First-principles data

With ωB97M-V//ωB97X-D3(BJ), we obtain for gaseous GeMe2 (name: dimethylgermanium) (remark: a structure keeps a stray imaginary mode) a weight of Ge-centered 4p orbitals in the vertical-ionization hole orbital of 46 %, a weight of C-centered 2p orbitals in the vertical-ionization hole orbital of 21 %, a weight of Ge-centered 4s orbitals in the vertical-ionization hole orbital of 21 %, a weight of H-centered 1s orbitals in the vertical-ionization hole orbital of 7 % and a root-mean-square orbital radius r_rms of the electron removed by vertical ionization of 1.8 Å.
With scalar-relativistic LDA, we obtain for the isolated neutral S–Pb diatomic system (lowest-energy state found, with respect to the isolated atoms) (remark: not checked against measurements; lacks spin-orbit coupling, which matters here) an interatomic potential at 1.6 Å of 7.068 eV, an interatomic potential at 1.8 Å of -1.245 eV, an interatomic potential at 2 Å of -4.712 eV and an interatomic potential at 2.2 Å of -5.798 eV.
With transition-state theory on rev-vdW-DF2 on r²SCAN+rVV10 geometries, we obtain for one O atom on free-standing monolayer h-BN with a single B vacancy (remark: not checked against measurements; a lower path may be missing; only between two bound sites, not for getting free; leaving the opening costs more; rough, by a factor of ten or more; no tunnelling) a log10 of the hopping rate in 1/s over the barrier through the sheet, from the landing position at 25 °C of 4.2 and a log10 of the hopping rate in 1/s over the barrier through the sheet, from the landing position at 400 °C of 9.0.
Calculations on a bilayer of MoSSe (Se-Mo-S from the bottom) on MoSe2 in AbA BaB stacking (sites lettered from the bottom, anions in capitals, strained to a common lattice) with HSE06 on r²SCAN+rVV10 geometries (remark: not checked against measurements) yield a Γ-point valence band edge referenced to the upper vacuum level of -6.280 eV, a VBM weight on layer 1 from the bottom of 22 %, a VBM weight on layer 2 from the bottom of 78 %, an E_C(K) − E_vac,top of -4.579 eV, a layer-projected weight of the conduction band minimum (CBM) on layer 1 from the bottom of 0.00 % and a layer-projected weight of the conduction band minimum (CBM) on layer 2 from the bottom of 100 %.
Calculations on a Cl atom (in ClMoO2; bonded to Mo) of the adsorbed product of the step MoO2Cl2 → MoO2Cl* + Cl* on clean Rh(111) (adsorbate coverage of 1.01 per nm²) with PBEsol ΔSCF on r²SCAN+rVV10 geometries (remark: not checked against measurements; the product may have lower forms) yield a Cl 2p3/2 core-electron binding energy shift (ΔCEBE) relative to Cl bound to Mo in an isolated MoO2Cl2 molecule once the adsorbate-free substrate's work function is added of -2.87 eV.
With r2SCAN meta-GGA, we obtain for monoclinic P21/c Hf0.25Zr0.75O2 with 3.12% cation-site Ca doping and 1.56% of O sites vacant for charge compensation (stress-free, Zr24Hf7CaO63 SQS supercell, one configuration) (remark: not checked against measurements) a mean high-frequency relative permittivity of 4.72.
Calculations on the isolated neutral Zr–Ta diatomic system (lowest-energy state found, with respect to the isolated atoms) with scalar-relativistic LDA (remark: not checked against measurements) yield an interatomic potential at 0.8 Å of 583.7 eV, an interatomic potential at 0.9 Å of 351.0 eV and an interatomic potential at 1 Å of 212.1 eV.
With TASK, we obtain for near-interface oxygen vacancy in a-Hf0.5Zr0.5O2/a-SiO2 (site with 1 Si and 1 Zr neighbors in amorphous Hf0.5Zr0.5O2, 0.3 Å away from interface 1) (remark: one site in one model; shallow levels aren't counted; a lower structure may be missing) a stable defect charge at E_F − E_V = 0, with E_V that of a-Hf0.5Zr0.5O2 of 2 e and a defect charge state with the Fermi level at the conduction band edge of amorphous Hf0.5Zr0.5O2 of 0.00 e.
Calculations on a Ga atom (bonded to 4 O; 3.77 Å from the defect) at an O vacancy holding one H (charge -1; as H on metal; the missing O was bonded to 3 In and 1 Zn; nearest metals Ga at 1.6 Å, In at 1.7 Å, In at 2.4 Å, Zn at 3.0 Å and In at 3.6 Å) in amorphous In-Ga-Zn oxide (In:Ga:Zn = 2:1:1) with r2SCAN meta-GGA (remark: not checked against measurements; a learned potential made the glass; metals trap two of the electrons, and in HSE06 such forms are almost never as stable as charge +1; without the cell's charged background, about 0.2 eV higher per unit of positive charge; with the core hole its sign may differ) yield an initial-state Ga 1s core-level binding energy shift relative to the Ga average in the defect-free film of -0.33 eV and a Ga 1s binding energy shift in the initial-state approximation, relative to the same atom without the defect of 0.02 eV.
Calculations on AlCl3 + SiCl2 → Al(SiCl3)Cl2 (insertion, gas phase) with collision-limit rate theory on PBE0-D3(BJ)//ωB97X-D3(BJ) (remark: the same calculation in ωB97M-V missed its lab check on rates; no saddle was found, and the real rate may be far lower; may be far slower at low pressure) yield a log10 of an upper bound on the high-pressure-limit rate coefficient in cm³ molecule⁻¹ s⁻¹ at 100 °C of -9.5, a log10 of an upper bound on the high-pressure-limit rate coefficient in cm³ molecule⁻¹ s⁻¹ at 200 °C of -9.5, a log10 of an upper bound on the high-pressure-limit rate coefficient in cm³ molecule⁻¹ s⁻¹ at 300 °C of -9.4 and a log10 of an upper bound on the high-pressure-limit rate coefficient in cm³ molecule⁻¹ s⁻¹ at 400 °C of -9.4.
Calculations on Al(N(CH3)2)(EtCp) adsorbed on Al/Co-terminated CoAl(110) with r²SCAN+rVV10//rev-vdW-DF2 (remark: the same calculation in rev-vdW-DF2 missed its lab check; the slab's lower magnetic state isn't used) yield an energy of formation from Al(s), CH4(g), NH3(g) and H2(g) of 6.49 eV.
With r²SCAN-D4//ωB97X-D3(BJ), we obtain for dissociative ionization of gaseous B(PH3) by electron impact yielding B⁺ + PH3 + 2 e⁻ (remark: not checked against measurements; a ground state's spin is unsure) a 0 K thermochemical limit for the reaction of 9.51 eV.
Calculations on an isolated 0.68 nm thick (110) slab of tetragonal Mo1 Si2 (No. 139) (3 atomic layers thick, top surface covered by an ordered nitrogen overlayer at 5.6 atoms nm⁻², T = 300 K, current ∥ [1-10]) with PBEsol on rescaled r²SCAN geometries (remark: not checked against measurements) yield a ballistic conductance per unit width for a Fermi level shift of -0.2 eV of 4.28 G₀/nm, a ballistic conductance per unit width for a Fermi level shift of -0.1 eV of 3.78 G₀/nm, a ballistic conductance per unit width for a Fermi level shift of +0.1 eV of 2.98 G₀/nm and a ballistic conductance per unit width for a Fermi level shift of +0.2 eV of 2.53 G₀/nm.
With r²SCAN+rVV10, we obtain for the reaction BH3 → BH2* + H* (dissociative adsorption) on clean Ru(0001) (1.01 nm² slab cell) a QTAIM (Bader) charge of the reacting B atom at the transition state of 0.81 e and a QTAIM (Bader) charge of the reacting H atom at the transition state of -0.15 e.
Calculations on bond cleavage in CHNH2* yielding CHNH* + H* on ε-TaN(10-11) terminated by N atoms with rev-vdW-DF2 (remark: this method missed its lab check) yield an activation energy from the adsorbed reactant of 0.73 eV.
With r²SCAN + defect scattering theory, we obtain for In_{Si} in cubic Co1 Si2 (No. 225) (remark: not checked against measurements) a Δρ_0/c in the dilute limit of 3.43 μΩ cm per at.%.
With r2SCAN meta-GGA, we obtain for half-Heusler LiInSn (F-43m) (r2SCAN structure) (remark: its Fermi surface is small, so slight doping could change this greatly) a Sharvin conductance per unit area through the (001) plane of 0.0375 ×10¹⁵ S/m², a Sharvin conductance per unit area through the (110) plane of 0.0364 ×10¹⁵ S/m² and a Sharvin conductance per unit area through the (111) plane of 0.0350 ×10¹⁵ S/m².
Calculations on gaseous PtBr(CO) (name: bromo(carbonyl)platinum) with binary-encounter-Bethe (BEB) theory on Hartree-Fock orbitals with an ωB97M-V threshold (remark: not checked against measurements; Hartree-Fock's electronic state may differ from DFT's) yield a peak electron-impact TICS of 12.2 Å² and an electron energy at the ionization cross section maximum of 74 eV.
With PW6B95-D3(BJ)//ωB97X-D3(BJ), we obtain for the reactant complex of the gas-phase reaction HfCp2Cl2 + Si(O)(OSiH3)2 → Hf(OSi(OSiH3)2(cyclo[CHCHCHCHCH]))CpCl2 (singlet; second reactant: a molecular model of a silanone, which is an Si=O; surface modeled: silica) (remark: not checked against measurements) a relative enthalpy at 298 K (vs. separated reactants) of -81.8 kJ/mol.
With r2SCAN meta-GGA, we obtain for the Σ37 (610)[001] symmetric tilt grain boundary in CsCl-type RhAl (remark: not checked against measurements) a work of separation into two free surfaces of 3.86 J m-2.
Calculations on the etch step (*O)SiF3 + CF2(g) → SiF3-CF2-*O (CF2 inserting into the Si-O back bond; once the site has reacted with 1 HF) on OH-terminated α-quartz SiO2(0001) (9.7 geminal silanols/nm²) (lateral cell area of 1.44 nm²) with r²SCAN+rVV10 yield a Si-C separation at the saddle point (bond formed in the reaction) of 1.89 Å, an O-C separation at the saddle point (bond formed in the reaction) of 1.96 Å, a Si-O separation at the saddle point (bond broken in the reaction) of 1.83 Å and a minimum possible magnitude of the TS imaginary frequency of 109 cm-1.
Calculations on Sigma-3 (44-5)/(-2-27)[1-10] asymmetric tilt grain boundary in face-centered cubic Ir with RPBE (remark: the same calculation in r2SCAN missed its lab check) yield a grain-boundary energy, γ_GB of 1.319 J m-2.
With r²SCAN-D4//ωB97X-D3(BJ), we obtain for gaseous RhI⁺ (quartet, cation of: rhodium monoiodide) (remark: the doublet is spin-contaminated, so the true gap may differ much; a ground state's spin is unsure) an electronic energy of the S = 1/2 state relative to the S = 3/2 state of 0.26 eV.
With r2SCAN meta-GGA, we obtain for a Si vacancy near the SiO2/Si0.75Ge0.25(001) interface (Si0.75Ge0.25 strained to Si) (8.9 Å into the Si0.75Ge0.25 from interface 2, at a site bonded to 1 Ge + 3 Si, Fermi level at the VBM of Si0.75Ge0.25, against Si) (remark: one site in one model; a nearby site is lower; a lower state of another sort isn't counted; not converged with the cell's size; not checked against measurements) an E^f (q = -1) of 3.88 eV and an E^f (q = -2) of 4.26 eV.